Simulation summary

HfZrTi2Si8 [Cm] (+2.4% biaxial strain in the (001) plane) was studied in LAK, where its DOS near E_F (about ±0.4 eV) equals 0.272 states/eV per atom.
Within PBE+D3(BJ), monoclinic Mo₄Se₇Te [#6] (under biaxial strain of +3% in the (001) plane) is found to have a direction-averaged hole mass m_h (harmonic mean) of 0.803 m0, a strain-induced change in total energy of 21.83 meV/atom and an average in-plane stress (tensile positive) of 5.676 GPa.
orthorhombic ScTaO₂ [#58] ((100) in-plane biaxial strain of +1%, no out-of-plane cell relaxation) was studied in GGA-PBE, where its DOS near E_F (about ±0.2 eV) equals 0.304 states/eV per atom.
Within GGA-PBE, tetragonal Pb₂CGe [#115] (remark: doubtful) is found to have a c of 6.224 Å.